First-principles data

[HSE06] Al4 O12 Si3 (space group #122), temperature: 300: HSE06 lattice thermal conductivity κ_lat in the c direction at 300 K from the phonon Boltzmann equation = 15.68 W m-1 K-1
[HSE06] Ag1 As1 Ga2 P4 Si2 (space group #5), temperature: 300, grain: 50: HSE06 lattice thermal conductivity κ_lat in the c direction at 300 K from the phonon Boltzmann equation = 12.98 W m-1 K-1, proportion of κ_lat remaining with grain-boundary scattering in 50 nm grains at 300 K (HSE06 hybrid functional) = 23 %
[HSE06] G-La2Si2O7 (space group #14), temperature: 300: HSE06 lattice thermal conductivity κ_lat in the c direction at 300 K from the phonon Boltzmann equation = 1.50 W m-1 K-1
[HSE06] Cu3AgP8 (space group P21), temperature: 300: HSE06 lattice thermal conductivity κ_lat in the c direction at 300 K from the phonon Boltzmann equation = 1.45 W m-1 K-1
[HSE06] wurtzite GaP (space group #186), temperature: 300: HSE06 lattice thermal conductivity κ_lat in the c direction at 300 K from the phonon Boltzmann equation = 109.38 W m-1 K-1; vs lab value: GaP (F-43m): thermal conductivity 0.8 W/(cm K)
[HSE06] A-type La2O3, temperature: 300: HSE06 lattice thermal conductivity κ_lat in the c direction at 300 K from the phonon Boltzmann equation = 3.08 W m-1 K-1
[HSE06] Ca2 Ge3 O8 (space group #166), temperature: 300: HSE06 lattice thermal conductivity κ_lat in the c direction at 300 K from the phonon Boltzmann equation = 11.88 W m-1 K-1
[HSE06] Ga4 Ge1 Hg2 P8 Si1 (space group #6), temperature: 300, grain: 50: HSE06 lattice thermal conductivity κ_lat in the c direction at 300 K from the phonon Boltzmann equation = 11.30 W m-1 K-1, proportion of κ_lat remaining with grain-boundary scattering in 50 nm grains at 300 K (HSE06 hybrid functional) = 23 %
[HSE06] O3 W1 (space group #168), temperature: 300: HSE06 lattice thermal conductivity κ_lat in the c direction at 300 K from the phonon Boltzmann equation = 10.27 W m-1 K-1
[HSE06] P2 Si3 Zn1 (space group #119), temperature: 300: HSE06 lattice thermal conductivity κ_lat in the c direction at 300 K from the phonon Boltzmann equation = 28.07 W m-1 K-1, increase in lattice thermal conductivity on isotopic purification at 300 K (HSE06) = 5.0 %
[HSE06] 2H-SiC, temperature: 300: HSE06 lattice thermal conductivity κ_lat in the c direction at 300 K from the phonon Boltzmann equation = 481.70 W m-1 K-1; vs lab value: SiC (6H, P63mc): thermal conductivity 273 W/(m K) (single crystal, along c, 300 K, semi-insulating)
[HSE06] As2 Be2 Zn1 (space group #113), temperature: 300: HSE06 lattice thermal conductivity κ_lat in the c direction at 300 K from the phonon Boltzmann equation = 8.33 W m-1 K-1